LiCuCdSiSe2S2 [C2], S vacancy / the study of a defect in HSE06 (with r²SCAN+rVV10's lattice and size correction) / HSE06 donor ionization energy 1.80 eV / acceptor transition level of the defect above the valence band maximum (HSE06) 2.20 eV / HSE06 energy separation between the deepest anion vacancy level and the nearer band edge 0.63 eV
rhombohedral Hf2MgN2 [R-3m, rhombohedral] / r2SCAN meta-GGA / calculated density 9.95 g/cm3 / decomposition energy ΔEd (compound minus competing phases) 102 meV per atom / atomisation energy per atom 6.23 eV atom⁻¹ / Fermi-level density of states 0.27 per eV per atom
orthorhombic VInI3 [Cmcm, orthorhombic] / r²SCAN+rVV10 (remark: the magnetic order is undecided) / largest local moment 2.67 μB / spontaneous magnetization 0.21 T / energy of the lowest non-ferromagnetic order relative to the ferromagnetic state 0.0 meV per magnetic atom
cubic lithium orthotantalate [I-43m, cubic] / r2SCAN meta-GGA / G-modulus 68 GPa / Young's modulus 169 GPa
Cs2CuAsSe4 [I-4], (101) surface / r2SCAN meta-GGA / specific surface energy 0.22 J/m2
orthorhombic platinum silicide [P212121, orthorhombic] / r²SCAN, harmonic / r2SCAN wavenumber of the lowest Γ-point optical phonon (negative when imaginary) 42 1/cm / r2SCAN wavenumber of the highest optical mode at Γ excluding the non-analytical term 414 1/cm / min. cell-doubling phonon freq. (r2SCAN, imaginary as negative) 39 1/cm / phonon ω_min (r2SCAN, negative if imaginary, else 0) 0 1/cm / maximum phonon wavenumber at the r2SCAN level 424 1/cm / centre of gravity of the r²SCAN vibrational density of states 209 1/cm
Mg2TiO3 [R3m] / r2SCAN meta-GGA / G-modulus 152 GPa / Young's modulus 361 GPa
rhombohedral SnCaN2 [R-3m, rhombohedral] / r2SCAN meta-GGA / V/N 13.1 Å3/atom
orthorhombic BeGeN2 [Pna21, orthorhombic] / HSE06 hybrid DFT / V/N 9.1 Å3/atom
rhombohedral Zr10C5As6 [R-3m, rhombohedral] / r2SCAN meta-GGA / calculated density 6.69 g/cm3 / decomposition energy ΔEd (compound minus competing phases) 106 meV per atom / atomisation energy per atom 6.38 eV atom⁻¹ / Fermi-level density of states 0.48 per eV per atom
orthorhombic Y4LaBaO8 [Pmn21, orthorhombic] / r2SCAN meta-GGA / magnetic moment 0.00 Bohr magnetons per atom
tetragonal MoTi4N4 [I4/m, tetragonal], face: (0 0 1) / r2SCAN meta-GGA / Wulff-shape surface energy Σγ_hkl A_hkl/ΣA_hkl 1.77 J/m2 / surface area fraction of the dominant form on the equilibrium crystal shape 66 % / degree of flatness of the equilibrium particle shape 1.01 / elongation of the equilibrium crystal habit 1 / sphericity of the Wulff shape 0.81 / formation energy of a 5-nanometer particle -1.458 eV atom⁻¹